With r²SCAN, we obtain for NaCe₂N₃ (Immm) a volume of 16 Å³/atom.
With r²SCAN, we obtain for Be₄BC (P4/mmm) a volume of 7 Å³/atom.